{"formula": "α-cristobalite SiO2(101) with 4.9 NH2 per nm²", "case": "band of the N-C stretch of CH3 bonded to N (mixed with the N-C stretch of CH2 bonded to C and N; C-C stretch of CH3 bonded to C; the higher in wavenumber of 2 such; one mode per cell) at the reacting site after the step N-H* + Hf(NEtMe)4 → N-Hf(NEtMe)3* + HNEtMe, 1.6 nm² cell", "xc": "PBEsol", "remark": "not checked against measurements; one of several forms of this termination; the product may have lower forms", "per-cell infrared absorption intensity for light polarized normal to the surface [km/mol]": 3.5}